Q: What does DFT (r2SCAN) give for P_(Ge,Si) at the PtSi(110)/Si0.5Ge0.5(111) interface (areal density 1.25 × 10¹⁴ cm⁻²) (remark: the Fermi level reaches a band edge; a lone dopant may differ; an idealized interface; this method failed its lab check)?
A: The shift of the electron barrier (doped less clean) is -0.01 eV.

Task: estimate the hybrid DFT (HSE06) result for H as an interstitial at the interface of CoSi2(110) on Si(110) (1.59×10¹⁴ per cm²) (remark: an idealized interface; the same calculation in r2SCAN failed its lab check).
Answer: shift of the electron barrier (doped less clean) 0.11 eV